DFT results

crystal & system & theory & remark & result \\
\hline
α-cristobalite SiO2(101) with 4.9 single silanols per nm² & reaction O-Co(C5H5)* + H2O + H2O → O-Co(OH)* + CpH + H2O (co-reactant's ligand exchange; following O-H* + CoCp2 → O-Co(C5H5)* + CpH; the grafted Co is bonded to one O and one OH of the surface), 1.63 nm² cell & r²SCAN+rVV10 & the reference surface isn't in its lowest form; the reference surface relaxed to a lower form & ΔZPE‡ (transition state minus adsorbed state) -0.10 eV; ZPE contribution to the saddle-point energy relative to the separated reactants 0.10 eV; zero-point correction to the co-adsorption energy of both molecules before reaction 0.21 eV; ZPE contribution to the overall reaction energy, with reactants and products both at infinite separation 0.04 eV \\
Si(100)-(2×1) with one OH and one H per dimer, all OH on the same side of the dimer row & reaction O-H* + SiMe3(NMe2) → O-SiMe3* + HNMe2 (first ligand exchange), 1.18 nm² supercell & r²SCAN+rVV10 & - & ΔZPE‡ (transition state minus adsorbed state) 0.04 eV; ZPE contribution to the saddle-point energy relative to the separated reactants 0.05 eV; ΔZPE_ads before reaction 0.00 eV; ZPE contribution to the overall reaction energy, with reactants and products both at infinite separation 0.06 eV \\
otherwise H-terminated Si(001)-(2×1) with rebonded SB steps & reaction AsH3(g) → AsH2* + H* (dissociative adsorption) at two neighbouring rebonded atoms at a step's foot (bare Ge and bare Ge), 4.73 nm² supercell & r²SCAN+rVV10 & - & ΔZPE‡ (transition state minus adsorbed state) -0.08 eV; ZPE contribution to the saddle-point energy relative to the separated reactants -0.02 eV; ΔZPE_ads before reaction 0.06 eV; change in zero-point energy from the separated reactants to the product 0.05 eV \\
otherwise unpassivated Ge(001)-(2×1) & reaction BH* → B* + H* (decomposition of an adsorbed fragment; the group's H moves to a surface Ge atom that is two bonds from its site) bridging the two atoms of one dimer (Ge and Ge), 2.56 nm² supercell & r²SCAN+rVV10 & - & ΔZPE‡ -0.12 eV; ΔE_ZPE of the reaction -0.05 eV \\